Simulation summary

Crystal  Symmetry  Case  Functional  Result
Nb6YKCl18  R3, no. 146  -  HSE06  calculated smallest valence-to-conduction band separation at the same k-point 1.57 eV
CsIn2GaTh3Te3  Immm  -  r2SCAN+rVV10  E_f -0.91 eV per atom
Ca2CuH5  Ama2  -  r2SCAN+rVV10  calculated energy band gap 2.14 eV
zinc diselenite  Pbcn, no. 60  -  r2SCAN+rVV10  magnetic moment per atom 0.00 μ_B/atom
Ni17B8  Fm-3m, no. 225  -  revTPSS  calculated density 7.78 g/cm3; density of states at the Fermi level 0.41 per eV per atom
Si25C23  P3m1, no. 156  -  r²SCAN  electronic dielectric permittivity ε_el (r2SCAN meta-GGA) 7.08
HgTi2O  R-3m, no. 166  -  r²SCAN  cell volume per atom 14.2 Å^3/atom
ZnCs2Te2  Pccm, no. 49  -  r2SCAN+rVV10  elongation of the Wulff shape 1.64; particle flatness (Wulff model) 1.45; percentage of total facet area from the dominant form in the equilibrium morphology 41 %; weighted surface energy γ̄ (Wulff shape) 0.20 J/m^2; ΔE_f (5 nm particle) -0.995 eV per atom; sphericity of the Wulff shape 0.83
Ca2ZrO3  P63/mmc  -  r²SCAN  cell volume per atom 12.9 Å^3/atom
GaIn3Pt4Ta4  P-43m, no. 215  -  r2SCAN+rVV10  magnetic moment per atom 0.00 μ_B/atom
SnCuY  F-43m, no. 216  -  r²SCAN  calculated density 6.71 g/cm3; cohesive energy 4.43 eV per atom; density of states at the Fermi level 0.128 per eV per atom
BaCaZnGa2GeO8  Pc  -  HSE06  calculated smallest valence-to-conduction band separation at the same k-point 4.73 eV
ZrW4Zn  P4/nmm  -  r²SCAN  calculated density 14.65 g/cm3; energy above the lowest-energy combination of other phases 114 meV atom⁻¹; cohesive energy 6.52 eV per atom; density of states at the Fermi level 0.57 per eV per atom
(10-10)-oriented Ta2SiC surface  P63/mmc, no. 194  -  r²SCAN  vacuum work function 4.03 eV
LaZn3As3  R-3  (11-26) surface  r²SCAN  E_surf 0.67 J/m^2
Ti9Si12Se2S  Pmmn, no. 59  -  r²SCAN  bulk modulus B 130 GPa
Mo2NbO8F  P21/m, no. 11  -  r2SCAN+rVV10  cell volume per atom 12.4 Å^3/atom
CsK(SH)(SeH)  P21/m  -  HSE06  calculated energy band gap 3.90 eV
Sr11O10S  R-3m, no. 166  -  HSE06  calculated energy band gap 2.98 eV
Nd3La5O12  P3m1, no. 156  -  HSE06  E_f -3.48 eV per atom
Y2CaSb3  Immm, no. 71  -  r²SCAN  calculated energy band gap 0.00 eV
Ga23Ru8Mg  Cm, no. 8  -  r²SCAN  cell volume per atom 17.7 Å^3/atom
sigma-Ni2P2O7  P21/c  -  r2SCAN+U  calculated smallest valence-to-conduction band separation at the same k-point 4.26 eV
TaMo2Te4  P-1  (110) surface  r²SCAN  E_surf 0.35 J/m^2